Computed values

β-Si₃N₄(10-10) (4.5 NH₂/nm², 4.5 NH/nm²), Cl atom (bonded to Al; accepting an H bond from N; one of 3 alike) of intact adsorbed AlCl3, coverage 0.76 per nm²
functional: r2SCAN+rVV10
bonded Cl–Al distance: 2.26 Å
H···acceptor distance of the hydrogen bond accepted from N: 2.41 Å
height along the surface normal, measured from the adsorbate-free slab's topmost heavy atom: 0.8 Å